Calculated properties

formula & theory & shortest Al_ads–Al_surf distance [Å] & shortest interfacial N–Al bond, adsorbate N to surface Al [Å] & intramolecular Al–N bond length of the adsorbed species [Å] & intramolecular C–N bond length of the adsorbed species [Å] \\
\hline
Al(N(CH3)2) adsorbed on Al-terminated NiAl(100) & rev-vdW-DF2 & 2.62 & 2.03 & 1.99 & 1.48 \\